Within r2SCAN+rVV10, an N atom (bonded to 3 H, and to Ru of the surface) of intact adsorbed NH3 on 0.25 ML O(hcp)/Ru(0001)-(2×2) (adsorbed at an areal density of 0.99/nm²) is found to have a d(N–H) of 1.02 Å, an adsorbate–surface N–Ru bond length of 2.18 Å and a perpendicular height above the outermost heavy atom of the adsorbate-free substrate of 1.0 Å.
Off-center Cl on Al's site in Al3Ni (Pnma) (the 8d Al site) was studied in RPBE (remark: not checked against measurements), where its ΔE_f relative to the most stable Cl site (Al-rich limit set by E_f = 0 for a native defect) equals 1.09 eV, its ΔE_f relative to the most stable Cl site (Ni-rich limit set by E_f = 0 for a native defect) equals 0.45 eV and its formation energy relative to the most stable Cl site, at the midpoint of the chemical potential range equals 0.45 eV.